DFT results

Formula; Symmetry; Functional; Formation energy [eV/atom]
CdW31; Fm-3m, No. 225; DFT-r2SCAN; 0.08
ordered Cd0.25Zn0.75S; P-43m, No. 215; DFT-HSE06; -0.91